{"formula": "Cs2NaAgF6", "sg": "I4/mmm", "xc": "DFT (PBE)", "remark": "doubtful: the cell and its end members may not have kept one structure", "energy of mixing from CsAgF3 and CsNaF3 in the I4/mcm structure [meV/atom]": -137.5}